{"compound": "Ag₂Al₄Ni", "space_group": "I4mm", "method": "DFT (LDA)", "mean density of states in a window of roughly ±0.4 eV centred on E_F [states/eV per atom]": 0.384}
{"compound": "AlF₅KRb", "space_group": "Pmmm", "system": "substitutional Cl on the F site (2-fold site), 1/20 substitution", "method": "DFT (r2SCAN)", "computed largest spacing between adjacent energy levels near the Fermi level [eV]": 6.603, "computed energy gap between occupied and unoccupied states [eV]": 6.603}
{"compound": "Ca₂Cu₂Sr", "space_group": "Cc", "system": "neutral Cu antisite on the Ca site (3-fold site), supercell size: 30 atoms, reference: pure elements", "method": "DFT-PBEsol", "ΔE_f [eV]": 1.19}
{"compound": "Cr₂MnV", "space_group": "I4/mmm", "method": "hybrid DFT (HSE06)", "mean density of states in a window of roughly ±0.2 eV centred on E_F [states/eV per atom]": 0.224}
{"compound": "NH4At", "space_group": "P-43m", "system": "(110) surface, 6.2 Å film", "method": "hybrid DFT (HSE06)", "ionisation energy [eV]": 5.54}
{"compound": "L21 Cu₂GaSc", "system": "(110) surface, 10.8 Å slab", "method": "DFT (r2SCAN)", "computed E_g [eV]": 0.00}
{"compound": "PdPtSe₂Te₂", "space_group": "Pc", "system": "(010) surface, 19.6 Å slab", "method": "hybrid DFT (HSE06)", "remark": "doubtful: it includes the strain energy of another functional's geometry", "surface formation energy [J m-2]": 0.17}
{"compound": "CaCu₂Pt₃", "space_group": "P6/mmm", "system": "neutral Ca self-interstitial, supercell size: 36 atoms, reference: pure elements", "method": "WC", "remark": "doubtful: it includes the strain energy of another functional's geometry", "ΔE_f [eV]": -0.60}
{"compound": "La3Cu2Sn2", "space_group": "Immm", "system": "(100) surface, 10.9 Å film", "method": "DFT-PBEsol", "surface formation energy [J m-2]": 1.15}
{"compound": "Al₃CrGe₂Hf₃", "space_group": "P31m", "system": "neutral Hf vacancy, supercell size: 27 atoms, reference: pure elements", "method": "SCAN+rVV10", "remark": "doubtful: it includes the strain energy of another functional's geometry", "ΔE_f [eV]": 1.87}
{"compound": "As₂Sb₄Se₃Te", "space_group": "Cm", "method": "HSE06+D3(BJ)", "remark": "doubtful: it includes the strain energy of another functional's geometry", "E_mix (ref. Sb₂AsTe₂ and Sb₂AsSe₂, both C2/m) [meV atom⁻¹]": 12.56}
{"compound": "Fe₄Ti₃V", "space_group": "P4/mmm", "system": "substitutional Mn on the Fe site (8-fold site), 1/16 substitution", "method": "DFT-PBEsol", "mean density of states in a window of roughly ±0.4 eV centred on E_F [states/eV per atom]": 0.771, "degree of spin polarisation around E_F [%]": 18.80, "total spin moment per cell [Bohr magnetons]": 1.798, "maximum local spin moment [Bohr magnetons]": 0.424}
{"compound": "CaMgS₂", "system": "(001)-cut slab, thickness ≈ 8 Å, indices referred to the ordered cell, Cd substituted for the outermost Mg", "method": "DFT (r2SCAN)", "CBM depth below vacuum [eV]": 2.51}
{"compound": "Ca₂Cu₉Sc", "space_group": "C2/m", "system": "(100) surface, 4.1 Å slab", "method": "vdW-DF2", "computed E_g [eV]": 0.00}
{"compound": "Rb2N3I", "space_group": "P4/mbm", "system": "(100) surface, 12.4 Å film", "method": "MS1", "ionisation energy [eV]": 5.29}
{"compound": "BaSrZr2O6", "space_group": "I-42m", "system": "(100) surface, 5.8 Å film", "method": "DFT-PBEsol", "CBM depth below vacuum [eV]": 1.37}